We ran DFT-r2SCAN on K2Th(BO3)2 (R-3m) and found that its valence-band separation Ev1 − Ev2 is 0.26 eV.
When Sc6SbS5 (C2/m) is calculated with DFT-r2SCAN, the cell volume per atom is 19.0 Å³ per atom.
We ran DFT-r2SCAN on BaNiSi2 (R-3m) and found that its mean imaginary dielectric constant ε₂ due to interband transitions at wavelengths of 800 to 2500 nm is 15.
When Ba2CaMg9 (R-3m) is calculated with DFT-r2SCAN, the formation energy per atom is -0.04 eV per atom.
We ran r2SCAN+rVV10 on MgGaAlTe4 (I-4) and found that its principal EFG component Vzz at the Mg site is 0.25 ×10²¹ V/m², its magnesium electric field gradient (EFG) asymmetry parameter is 0.00, its magnitude of the Mg quadrupole coupling constant is 1.22 MHz, its frequency of the uppermost Mg NQR line is 0.366 MHz, its principal EFG component Vzz at the Ga site is -0.45 ×10²¹ V/m² and its gallium electric field gradient (EFG) asymmetry parameter is 0.00.
We ran r2SCAN + SOC on (PCl4)(ICl2) (P-421m) and found that its spin splitting of the valence band is 11 meV and its spin splitting of the conduction band is 0.00 meV.
When SrZn11Al (C2/m) is calculated with DFT-r2SCAN, the imaginary part of the interband dielectric function at 0.5 eV is 84, the imaginary part of the interband dielectric function at 0.75 eV is 77, the imaginary part of the interband dielectric function at 1 eV is 68, the imaginary part of the interband dielectric function at 1.25 eV is 55, the imaginary part of the interband dielectric function at 1.5 eV is 52 and the imaginary part of the interband dielectric function at 2 eV is 35.
We ran DFT-r2SCAN on Ba8Ga2Ge (C2/m) (remark: metallic, and in good metals electrons carry most of the heat) and found that its bulk-to-shear modulus ratio is 1.81, its longitudinal wave velocity is 2.29 km s⁻¹, its shear wave velocity is 1.29 km s⁻¹, its vm is 1.44 km s⁻¹, its ΘD is 122 K and its minimum lattice thermal conductivity is 0.22 W m⁻¹ K⁻¹.
When CaPb2CdTe4 (P2/m) is calculated with DFT-HSE06, the calculated direct band gap is 0.80 eV and the bandgap calculated with spin–orbit coupling (SOC) is 0.00 eV.
When Zr3VTe8 (C2/m) is calculated with r2SCAN+rVV10, the bandgap calculated with spin–orbit coupling (SOC) is 0.00 eV.
We ran DFT-r2SCAN on ScFe6Al6 (Immm) and found that its magnetic moment on the scandium atom is -0.26 μB.
We ran r2SCAN+rVV10 on Y4CBi2 (I4/mmm) and found that its absorption cross section per unit volume of a small sphere in water from 400 to 700 nm is 12 μm²/μm³ and its absorption cross section per unit volume of a small sphere in water from 700 to 1350 nm is 12 μm²/μm³.
When alpha-RbN3 is calculated with DFT-r2SCAN, the C11 is 38.6 GPa, the C12 is 16.2 GPa, the C13 is 13.1 GPa, the C33 is 30.1 GPa, the C44 is 8.8 GPa and the C66 is 13.6 GPa.
When TmAgSn (P-62m) is calculated with DFT-r2SCAN, the average Bader charge of Tm is 1.55 e, the average Bader charge of Ag is -0.54 e and the average Bader charge of Sn is -1.01 e.
When Sr2MnUO6 (P21/c) is calculated with r2SCAN+U, the C46 is 1.5 GPa.
When Sc12Mg3Hf (P4/mmm) is calculated with DFT-r2SCAN, the magnetic moment per atom is 0.00 Bohr magnetons per atom.
When KTiS2 (R-3m) is calculated with DFT-r2SCAN, the 3p orbital population per K atom (occupied states) is 6.0, the K 3p-band center vs. EF (occupied states) is -15.24 eV, the 3d orbital population per Ti atom (occupied states) is 2.6, the Ti 3d-band center vs. EF (occupied states) is -2.93 eV, the 3p orbital population per S atom (occupied states) is 4.9 and the S 3p-band center vs. EF (occupied states) is -3.89 eV.
When Tl4ThTe4 (C2/m) is calculated with r2SCAN+rVV10 shifted to the HSE06 gap, the static refractive index n(0) is 3.26, the optical permittivity ε_opt is 10.6, the index of refraction at 589 nm is 4.21, the Δn(λ → ∞) is 0.036, the optical birefringence at 589 nm is 0.153 and the E_onset (direct absorption, α = 1/μm) is 1.88 eV.
When Tl3MnIn3Br8 (R-3m) is calculated with r2SCAN+U+rVV10, the formation energy per atom is -0.86 eV per atom.
When C12H12Br4CuN2 (P-1) is calculated with r2SCAN+rVV10, the calculated electronic band gap is 1.23 eV.
We ran DFT-r2SCAN on Ac2MgHfO6 (P21/c) and found that its shortest Hf–O distance is 2.08 angstrom, its shortest Mg–O distance is 2.10 angstrom and its shortest Ac–O distance is 2.51 angstrom.
When NbPt4 (Imma) is calculated with DFT-r2SCAN, the Nb-4d N(EF) per eV per Nb atom is 0.33 and the Pt-5d N(EF) per eV per Pt atom is 0.34.
We ran DFT-r2SCAN on Ni4Pt7Al (P-1) and found that its formation energy per atom is -0.26 eV per atom.
When La2NiPd3Sn4 (P-4m2) is calculated with DFT-r2SCAN, the absorption cross section per unit volume of a small sphere in water from 400 to 700 nm is 23 μm²/μm³ and the absorption cross section per unit volume of a small sphere in water from 700 to 1350 nm is 7.5 μm²/μm³.